crystal  symmetry  method  result
triclinic C<sub>10</sub>H<sub>10</sub>N<sub>2</sub>O<sub>8</sub>S<sub>2</sub>Zn  P-1, no. 2  r2SCAN+rVV10  shortest N–H bond length 1.05 Å; shortest H–C bond length 1.08 Å; d<sub>NN</sub>(C–C) 1.37 Å; shortest O–S bond length 1.45 Å; shortest Zn–O bond length 1.95 Å
tetragonal AmCm(PO<sub>4</sub>)<sub>2</sub>  I-4m2, no. 119  r2SCAN meta-GGA  shortest P–O bond length 1.54 Å; shortest Am–O bond length 2.41 Å; minimum Cm–O interatomic distance 2.41 Å
hexagonal LaSc<sub>2</sub>Y<sub>6</sub>  P-62m, no. 189  r2SCAN meta-GGA  shortest Y–Sc bond length 3.32 Å; d<sub>NN</sub>(La–La) 3.53 Å; d<sub>NN</sub>(Y–Y) 3.53 Å
hexagonal ordered Ti<sub>3</sub>Ga<sub>0.5</sub>Al<sub>0.5</sub>  P-6m2, no. 187  r2SCAN meta-GGA  d<sub>NN</sub>(Ti–Ti) 2.79 Å; shortest Ti–Ga bond length 2.82 Å; shortest Ti–Al bond length 2.83 Å
tetragonal Ca<sub>2</sub>F<sub>2</sub>Po  I4/mmm, no. 139  r2SCAN meta-GGA  shortest Ca–F bond length 2.36 Å; shortest Ca–Po bond length 3.43 Å
La2Ir4PdGe3  P-4m2  r2SCAN meta-GGA  shortest Ir–Ge bond length 2.44 Å; shortest Ir–Pd bond length 2.61 Å; shortest La–Ir bond length 3.16 Å
orthorhombic AsCu<sub>2</sub>Pd<sub>3</sub>  Cmmm, no. 65  r2SCAN meta-GGA  shortest Pd–As bond length 2.53 Å; shortest Pd–Cu bond length 2.61 Å
Eu2TcH6  Fm-3m  r2SCAN meta-GGA  shortest Tc–H bond length 1.78 Å; shortest Eu–H bond length 2.62 Å
orthorhombic AuCu<sub>6</sub>Pt<sub>5</sub>  Cmmm, no. 65  r2SCAN meta-GGA  shortest Pt–Cu bond length 2.63 Å; shortest Cu–Au bond length 2.66 Å
Fr2KLaCl6  Fm-3m  r2SCAN+rVV10  shortest La–Cl bond length 2.76 Å; shortest K–Cl bond length 2.93 Å; shortest Fr–Cl bond length 4.03 Å
orthorhombic C<sub>10</sub>H<sub>8</sub>N<sub>2</sub>O<sub>5</sub>  Ima2, no. 46  r2SCAN+rVV10  shortest H–O bond length 1.01 Å; shortest H–N bond length 1.02 Å; shortest C–H bond length 1.08 Å; shortest C–O bond length 1.23 Å; shortest C–N bond length 1.32 Å
FrMnAs  P4/nmm  r2SCAN+rVV10  shortest Mn–As bond length 2.60 Å; shortest Fr–As bond length 3.60 Å
Rb2KAcF8 (rubidium potassium actinium fluoride)  I-4m2  r2SCAN meta-GGA  shortest Ac–F bond length 2.51 Å; shortest K–F bond length 2.70 Å; shortest Rb–F bond length 2.80 Å
orthorhombic Al<sub>2</sub>NiPt<sub>5</sub>  Pbam, no. 55  r2SCAN meta-GGA  shortest Ni–Pt bond length 2.60 Å; shortest Pt–Al bond length 2.61 Å
cubic In<sub>7</sub>IrO<sub>8</sub>Ta  F-43m, no. 216  r2SCAN meta-GGA  shortest Ta–O bond length 1.85 Å; shortest In–O bond length 2.21 Å; shortest In–Ir bond length 2.61 Å
YCr2Fe2  I4/mmm  r2SCAN meta-GGA  d<sub>NN</sub>(Fe–Fe) 2.31 Å; shortest Cr–Fe bond length 2.40 Å; shortest Y–Fe bond length 3.12 Å
triclinic Lu<sub>2</sub>O<sub>16</sub>Rb<sub>2</sub>Te<sub>6</sub>  P-1, no. 2  r2SCAN meta-GGA  shortest Te–O bond length 1.86 Å; shortest Lu–O bond length 2.18 Å; shortest Rb–O bond length 2.88 Å
YMg3Pt12  P4/mmm  r2SCAN meta-GGA  shortest Mg–Pt bond length 2.77 Å; d<sub>NN</sub>(Pt–Pt) 2.77 Å; shortest Y–Pt bond length 2.81 Å
hexagonal Bi<sub>2</sub>Hf<sub>3</sub>NiZr<sub>3</sub>  P-62m, no. 189  r2SCAN meta-GGA  shortest Hf–Ni bond length 2.59 Å; shortest Zr–Bi bond length 3.03 Å
orthorhombic Sb<sub>2</sub>Sc<sub>5</sub>  Cmcm, no. 63  r2SCAN meta-GGA  shortest Sc–Sb bond length 2.93 Å; d<sub>NN</sub>(Sc–Sc) 3.00 Å
tetragonal AuNb<sub>2</sub>Pt  P4/mmm, no. 123  r2SCAN meta-GGA  d<sub>NN</sub>(Nb–Nb) 2.83 Å; shortest Pt–Au bond length 2.83 Å
monoclinic F<sub>19</sub>O<sub>3</sub>Pb<sub>3</sub>V<sub>4</sub>  Cc, no. 9  r2SCAN+U  shortest V–O bond length 1.55 Å; shortest V–F bond length 1.79 Å; shortest Pb–F bond length 2.38 Å
La2MgBi4  P-4m2  r2SCAN+rVV10  shortest Mg–Bi bond length 2.92 Å; d<sub>NN</sub>(Bi–Bi) 3.17 Å; shortest La–Bi bond length 3.36 Å
tetragonal In<sub>2</sub>MgY  P4/mmm, no. 123  r2SCAN meta-GGA  shortest Mg–In bond length 3.22 Å; shortest Y–In bond length 3.22 Å
orthorhombic Ba<sub>2</sub>Ga<sub>3</sub>Ge  Fmmm, no. 69  r2SCAN meta-GGA  d<sub>NN</sub>(Ga–Ga) 2.49 Å; shortest Ga–Ge bond length 2.53 Å; shortest Ba–Ge bond length 3.53 Å
orthorhombic Br<sub>4</sub>NaTl  Cmcm, no. 63  r2SCAN+rVV10  shortest Tl–Br bond length 2.56 Å; shortest Na–Br bond length 2.91 Å
tetragonal As<sub>2</sub>CuLaNi  I-4m2, no. 119  r2SCAN meta-GGA  shortest Cu–As bond length 2.39 Å; shortest Ni–As bond length 2.39 Å; shortest La–As bond length 3.23 Å
monoclinic Au<sub>4</sub>GaSn  C2/m, no. 12  r2SCAN meta-GGA  shortest Au–Ga bond length 2.61 Å; shortest Au–Sn bond length 2.78 Å
monoclinic GeNi<sub>8</sub>Rh<sub>2</sub>  C2/m, no. 12  r2SCAN meta-GGA  d<sub>NN</sub>(Ni–Ni) 2.48 Å; shortest Ni–Rh bond length 2.48 Å; shortest Ni–Ge bond length 2.49 Å
Tl2GeBr2F2  I4/mmm  r2SCAN meta-GGA  shortest Ge–F bond length 2.27 Å; shortest Ge–Br bond length 2.87 Å; shortest Tl–F bond length 3.09 Å
MnPa6Br15  Im-3m  r2SCAN+U+rVV10  shortest Mn–Pa bond length 2.66 Å; shortest Pa–Br bond length 2.88 Å
triclinic C<sub>7</sub>H<sub>13</sub>Cl<sub>2</sub>Mo<sub>2</sub>NO<sub>6</sub>  P-1, no. 2  r2SCAN+rVV10  shortest Mo–Cl bond length 2.42 Å